DFT results

At the RPBE level, the Zr vacancy on Si-terminated C49 ZrSi2(130) (bulk-truncated surface, most stable termination) (remark: not checked against measurements; its lowest form is Si vacancy plus Zr vacancy plus Si adatom; a lower form of the defect may exist; this ideal face wouldn't be stable in equilibrium) shows a ΔEf^eff vs. stoichiometric bulk at 300 °C of 0.32 eV.
At the DFT-PBEsol level, Pt5MgAs (P4/mmm) (after r2SCAN structural relaxation) shows a ballistic conductance per unit area across the (001) plane of 0.443 ×10¹⁵ S/m², a ballistic conductance per unit area across the (100) plane of 0.459 ×10¹⁵ S/m², a ballistic conductance per unit area across the (110) plane of 0.471 ×10¹⁵ S/m², a ballistic conductance per unit area across the (101) plane of 0.466 ×10¹⁵ S/m² and a ballistic conductance per unit area across the (111) plane of 0.473 ×10¹⁵ S/m².
At the DFT (LDA) level, antipolar orthorhombic (Pbca) ZrO2 doped with 6.25 cat.% Dy, charge-compensated by oxygen vacancies on 1.56% of the O sites (fully relaxed Zr30Dy2O63 supercell, one special quasi-random structure) (remark: not checked against measurements) shows a shortest pseudocubic lattice parameter of 5.004 Å, an intermediate pseudocubic lattice parameter of 5.060 Å and a longest pseudocubic axis of 5.222 Å.
According to r²SCAN + T-matrix and Boltzmann transport, Pd on a lattice site (Pd(Si)) in Si-I (neutral, defect concentration 1 × 10²⁰ cm⁻³) (remark: this method missed its lab check; rough, as its electronic state depends on the k-points; rough, as an atom is too loosely held to be harmonic) has a lattice contribution to the thermal conductivity at 200 K of 34.8 W/mK, a lattice contribution to the thermal conductivity at 400 K of 27.7 W/mK and a lattice contribution to the thermal conductivity at 600 K of 22.6 W/mK.
At the transition-state theory on rev-vdW-DF2//r²SCAN+rVV10 level, the reaction O-SiH(NMe2)2* + H2O → O-SiH(NMe2)(OH)* + HNMe2 (co-reactant's ligand exchange; following O-H* + SiH(NMe2)3 → O-SiH(NMe2)2* + HNMe2; the grafted Si is bonded to one O of the surface) on silanol-terminated SiO2(101) in the α-cristobalite structure, αOH = 4.9 OH/nm² (single silanols only) (1.63 nm² slab cell) (remark: r2SCAN+rVV10 missed its lab check on barriers; a higher saddle may lie on the way) shows a base-10 logarithm of the rate constant (s⁻¹) at 300 °C, with the adsorbed state as the initial state of 4.7 and a base-10 logarithm of the rate constant (s⁻¹) at 400 °C, with the adsorbed state as the initial state of 5.7.
At the rev-vdW-DF2//r²SCAN+rVV10 level, the removal of one surface atom as Cu(g) on O-covered Cu(111) at a coverage of 6.1 O atoms/nm², starting from the clean surface (lateral cell area of 0.66 nm²) (remark: not checked against measurements; an upper bound) shows a ΔE_removal at the most favorable site found, with any ligands drawn from the surface of 4.15 eV.
At the optB88-vdW//PBE0-D3(BJ) level, the gas-phase reaction cyclo[C(CH2CH3)(SiH3)CHCHCHCH] → cyclo[C(CHCH3)CHCHCHCH] + SiH4 (remark: not checked against measurements) shows a ΔH_rxn at 298 K of 83.5 kJ/mol.
According to DFT-r2SCAN, the 99 O atoms in amorphous In-Ga-Zn-O (In:Ga:Zn = 2:1:1) (defect-free, melt-quenched sample 1) (remark: such values missed their lab check; a learned potential made the glass) has an overall mean magnitude of the ¹⁷O NMR quadrupolar coupling C_Q of 3.57 MHz, a ¹⁷O QCC C_Q (mean magnitude over the 51 oxygen atoms coordinated to 3 metal centers) of 4.46 MHz and a ¹⁷O QCC C_Q (mean magnitude over the 48 oxygen atoms coordinated to 4 metal centers) of 2.62 MHz.
According to DFT-r2SCAN, an O atom (bonded to 3 In and 1 Ga; 2.93 Å from the defect) at interstitial H (charge +1; as a hydroxyl; nearest metals Ga at 2.5 Å, Ga at 2.6 Å, In at 2.7 Å, In at 3.0 Å and In at 3.0 Å) in a-InGaO (In:Ga = 1:1) (remark: not checked against measurements; a learned potential made the glass; without the cell's charged background, about 0.2 eV higher per unit of positive charge; with the core hole its sign may differ) has an O 1s BE shift (initial state only) vs. mean O BE of the defect-free film of 0.05 eV and an O 1s BE shift (initial state only, same atom, defective minus pristine) of 0.25 eV.
At the r²SCAN+rVV10//rev-vdW-DF2 level, the reaction Al(CH3CH(CH2)CH3)3Cl* + RuCl(CO)3* → Al(CH3CH(CH2)CH3)2Cl* + Ru(CH3CH(CH2)CH3)Cl(CO)3* on Al-terminated RuAl(100) (remark: the same calculation in rev-vdW-DF2 missed its lab check; a much lower path may exist) shows an activation energy relative to the separately adsorbed reactants of 2.00 eV.
At the LAK ΔSCF on r²SCAN geometries level, an O atom (bonded to 3 Hf at 1.95 to 2.19 Å; 2.3 Å from the defect's centre; 3.9 Å into the amorphous HfO2 from the electrode's outer plane) at interstitial O (1.7 Å into the amorphous HfO2 from the electrode's outer plane) in a stack of a-HfO2 between two TiN(001) contacts (remark: atoms' shifts narrowly missed their lab check; one small model of the interface; the stack has a lower, rebuilt form; includes a wider rearrangement of the stack; atoms move off their sites) shows an O 1s core-level shift (CLS) referenced to the same atom in the defect-free cell of -0.44 eV.
At the r²SCAN+rVV10//rev-vdW-DF2 level, the reaction Ru(CH2CHCHCH2)* + O* → Ru(CH2CHCHCH)* + OH* on Ru(0001) (remark: the same calculation in rev-vdW-DF2 missed its lab check) shows an activation energy relative to the separately adsorbed reactants of 1.64 eV.
At the dielectric-dependent range-separated hybrid r²SCAN level, Pt-site Ni in free-standing 1T-PtSe2 single layer shows a preferred charge state when the Fermi level lies at the middle of the band gap of 0.00 e, a most positive thermodynamically stable charge of 0.00 e and a most negative stable charge state of -1 e.
According to r²SCAN+rVV10, an isolated NH3 molecule on unsupported graphene with a V6 pore (one hexagon removed) lined by 6 N atoms in place of C (remark: r2SCAN+rVV10 missed its lab check on the few such cases measured) has an energy at the translocation transition state relative to the isolated gas species and membrane of 0.010 eV, a ΔE_ads in the physisorption well (negative when bound) of -0.410 eV and an energy difference between the permeation transition state and the physisorbed state of 0.42 eV.
At the DFT-r2SCAN level, an O atom (bonded to 3 In and 1 Ga; 2.86 Å from the defect) at an O vacancy holding one H (charge -1; as H on metal; the missing O was bonded to 3 Ga; nearest metals In at 1.6 Å, Zn at 1.7 Å, In at 2.6 Å, Ga at 2.7 Å and Zn at 3.9 Å) in amorphous In-Ga-Zn-O (In:Ga:Zn = 1:2:1) (remark: not checked against measurements; a learned potential made the glass; metals trap two of the electrons, and in HSE06 such forms are almost never as stable as charge +1; without the cell's charged background, about 0.2 eV higher per unit of positive charge; with the core hole its sign may differ) shows an O 1s BE shift (initial state only) vs. mean O BE of the defect-free film of 0.21 eV and an O 1s BE shift (initial state only, same atom, defective minus pristine) of -0.26 eV.
At the B2GP-PLYP-D3(BJ)//ωB97X-D3(BJ) level, the gas-phase dissociation ZnFCl → ZnCl + F (remark: not checked against measurements) shows a dissociation energy at 0 K of 5.12 eV.
At the detailed balance with unit sticking on optB88-vdW//rev-vdW-DF2 level, MoOCl4 adsorbed on the (110) facet of Mo3Si with Si as the terminating layer (remark: the same calculation in rev-vdW-DF2 missed its lab check on binding energies) shows a base-10 logarithm of the desorption rate constant in s⁻¹ at 200 °C of -18.3, a base-10 logarithm of the desorption rate constant in s⁻¹ at 300 °C of -12.0 and a base-10 logarithm of the desorption rate constant in s⁻¹ at 400 °C of -7.6.
At the B2GP-PLYP-D3(BJ)//ωB97X-D3(BJ) level, the gas-phase dissociative ionization e⁻ + IrO2Br → IrO2⁺ + Br + 2 e⁻ (remark: not checked against measurements) shows a thermochemical threshold at 0 K of 13.35 eV.
According to ωB97M-V//r²SCAN+rVV10, Mo(CO)6 on the fluorinated (001) surface of monoclinic HfO2 carrying 7.6 bridging F atoms per nm² (molecularly adsorbed at 0.95 per nm²) (remark: not checked against measurements; one of several forms of this termination; the surface is metastable, as it has a lower form) has an adsorbate binding energy Eb (more negative = stronger binding) of -1.03 eV.
At the RPBE//rev-vdW-DF2 level, CH3CH(CH3)CH3 adsorbed on N/Ti-terminated TiN(100) (remark: the same calculation in rev-vdW-DF2 missed its lab check) shows an adsorption energy ΔE_ads (exothermic negative) of 0.23 eV and an E_f (vs. CH4(g), H2(g)) of 2.60 eV.
According to a collision-limit estimate on r²SCAN-D4//PBE0-D3(BJ), the gas-phase reaction CoCp(vtms)(CO) → CoCp(vtms) + CO (vtms: vinyltrimethylsilane) (remark: not checked against measurements; the functionals disagree widely) has a log10 of an upper bound on the high-pressure rate constant in s⁻¹ at 200 °C of 0.9, a log10 of an upper bound on the high-pressure rate constant in s⁻¹ at 300 °C of 4.1 and a log10 of an upper bound on the high-pressure rate constant in s⁻¹ at 400 °C of 6.3.
At the HSE06 on r²SCAN geometries level, a recoiling Mo atom in MoS2 (2H polytype, bonded to 6 S, 150-atom cell at 0 K, at r2SCAN+rVV10's lattice, kicked about 3° off the line of one of its bonds, towards that neighbour, 3° from pointing at a bonded neighbour, 130° from the c axis, on a line that passes 0.1 Å from the S atom 2.4 Å ahead, one trajectory after a recoil of 17.2 eV) (remark: not checked against measurements) shows a stored energy of the relaxed damage of 11.44 eV.
At the r²SCAN-D4//ωB97X-D3(BJ) level, the gas-phase dissociative ionization e⁻ + In(dmp) → In + dmp⁺ (rearranged) + 2 e⁻ (dmp: 3-dimethylaminopropyl) (remark: not checked against measurements) shows a thermochemical threshold at 0 K of 7.44 eV.
At the PBE0-D3(BJ)//ωB97X-D3(BJ) level, the gas-phase dissociative ionization e⁻ + ZnCl(hfac) → Zn(hfac)⁺ + Cl + 2 e⁻ (hfac: hexafluoroacetylacetonato) (remark: not checked against measurements) shows a thermochemical threshold at 0 K of 12.26 eV.